DFT results

We ran r2SCAN+SOC on a magnesium substitutional on scandium (site 1 of 3) in trigonal Sc3ZrGe2C2 [No. 156] (1 in every 12 substituted) and found that its density of electronic states g(E) within roughly 0.4 eV on either side of the Fermi level is 0.277 states/eV per atom.
When a palladium substitutional on copper in tetragonal Pt2CuZn [No. 123] (1 in every 8 substituted) is calculated with r2SCAN meta-GGA, the unit-cell edge length a is 3.949 angstrom, the lattice constant c is 3.574 angstrom, the mean distance between the dopant and its 12 nearest neighbours is 2.734 angstrom and the volumetric strain based on volume per atom is 0.975 %.
We ran r2SCAN meta-GGA on a lanthanum substitutional on hafnium (8-fold site) in hexagonal Hf5Ge3 [No. 193] (1 in every 20 substituted) and found that its density of electronic states g(E) within roughly 0.4 eV on either side of the Fermi level is 0.488 states/eV per atom.
We ran HSE06 hybrid DFT on triclinic La3In3Ga [No. 2] and found that its density of electronic states g(E) within roughly 0.4 eV on either side of the Fermi level is 0.648 states/eV per atom.
We ran HSEsol on monoclinic ZnN6 [No. 5] and found that its computed largest eigenvalue gap in the neighborhood of the Fermi level is 5.089 eV and its computed E_LUMO − E_HOMO is 5.089 eV.
We ran HSE06 hybrid DFT on the (11-20) surface of hexagonal KLiS [No. 194] (10.4 Å slab) and found that its IP is 4.9 eV.
When Sr2Ca4SeTe5 [C2/m] is calculated with HSE06 hybrid DFT, the formation energy is -1.9 eV per atom.
We ran SOGGA on a neutral vacant phosphorus site (site 5 of 7) in rhombohedral In4Al3P7 [No. 160] (supercell size: 42 atoms, reference: pure elements) (remark: doubtful: it includes the strain energy of another functional's geometry) and found that its defect formation energy is 2.3 eV.
When an indium substitutional on cadmium in tetragonal Yb2CdS4 [No. 141] (1 in every 4 substituted) is calculated with r2SCAN meta-GGA, the unit-cell edge length a is 7.864 angstrom, the lattice constant c is 11.13 angstrom, the mean distance between the dopant and its 4 nearest neighbours is 2.489 angstrom and the volumetric strain based on volume per atom is 0.086 %.
When rhombohedral YSc2Pd4In [No. 166] is calculated with mBEEF, the density of electronic states g(E) within roughly 0.4 eV on either side of the Fermi level is 0.559 states/eV per atom.
When TaNbInC [P-6m2] is calculated with PET-OMat-S (machine-learned potential), the formation energy is -0.4 eV per atom.
When neutral interstitial indium in hexagonal Hf6PtIn2 [No. 189] (periodic cell with 27 atoms) is calculated with HISS, the density of electronic states g(E) within roughly 0.4 eV on either side of the Fermi level is 0.551 states/eV per atom.